Calculated properties

With DFT (PBEsol), we obtain for a zirconium-on-tantalum substitution (Zr$_{\mathrm{Ta}}$) (site 3 of 3) in Ta$_5$W$_4$Mo (P4/mmm) (1 out of 20) a substitution energy E$_{sub}$ of 0.71 eV.
Calculations on Na substituting for Co in Co2FeSi (Fm-3m) (1 in 16) with MACE-MPA-0 (machine-learned potential) yield a substitution energy E$_{sub}$ of 3.07 eV.
With DFT (PBEsol), we obtain for Cl substituting for Te in NiAs-type MgTe (P63/mmc) (1 in 36) a substitution energy E$_{sub}$ of -0.37 eV.
Calculations on Cd substituting for Ge in Cr3Ge (Pm-3n) (1 in 8) with DFT (r2SCAN) yield a substitution energy E$_{sub}$ of 3.02 eV.
With hybrid DFT (HSE06), we obtain for a silver-on-magnesium substitution (Ag$_{\mathrm{Mg}}$) in CaMgScIn (F$\bar{4}$3m) (1 out of 8) a substitution energy E$_{sub}$ of -0.54 eV.
Calculations on Bi substituting for Se (site 6 of 7) in W3MoSSe7 (Pm) (1 in 14) with PET-OMat-S (machine-learned potential) (remark: doubtful: it includes the strain energy of another functional's geometry) yield a substitution energy E$_{sub}$ of 1.72 eV.
With DFT (r2SCAN), we obtain for Zn substituting for Ti in α-Ti (P63/mmc) (1 in 36) a substitution energy E$_{sub}$ of -0.33 eV.
Calculations on Mn substituting for Co (site 2 of 2) in FeCo2NiSe6 (R3) (1 in 6) with DFT (r2SCAN) yield a substitution energy E$_{sub}$ of -1.65 eV.
With hybrid DFT (HSE06), we obtain for Mo substituting for Ti (13-fold site) in Ti4In2C (I41/amd) (1 in 16) a substitution energy E$_{sub}$ of 0.87 eV.
With hybrid DFT (HSE06), we obtain for a hafnium-on-yttrium substitution (Hf$_{\mathrm{Y}}$) in YCuSe$_2$ (P2$_1$/c) (1 out of 8) (remark: doubtful: it includes the strain energy of another functional's geometry) a substitution energy E$_{sub}$ of 3.16 eV.
With r2SCAN+rVV10, we obtain for Rh substituting for Os in Li4OsH6 (R-3c) (1 in 4) a substitution energy E$_{sub}$ of 0.71 eV.
Calculations on W substituting for Mo in MoN (P3m1) (1 in 18) with r2SCAN+rVV10 yield a substitution energy E$_{sub}$ of 0.38 eV.
Calculations on a lithium-on-platinum substitution (Li$_{\mathrm{Pt}}$) in K$_3$PtH$_5$ (P4/mbm) (1 out of 4) with AM05 (remark: doubtful: it includes the strain energy of another functional's geometry) yield a substitution energy E$_{sub}$ of 3.29 eV.
Calculations on an indium-on-magnesium substitution (In$_{\mathrm{Mg}}$) in MgLaCuGa (F$\bar{4}$3m) (1 out of 8) with hybrid DFT (HSE06) (remark: doubtful: it includes the strain energy of another functional's geometry) yield a substitution energy E$_{sub}$ of -0.19 eV.
With DFT (LDA), we obtain for a tin-on-selenium substitution (Sn$_{\mathrm{Se}}$) in 1T-VSe$_2$ (1 out of 18) (remark: doubtful: it includes the strain energy of another functional's geometry) a substitution energy E$_{sub}$ of 1.20 eV.
With DFT (PBEsol), we obtain for Ag substituting for Co in TiCoSi (P-62m) (1 in 9) a substitution energy E$_{sub}$ of 1.74 eV.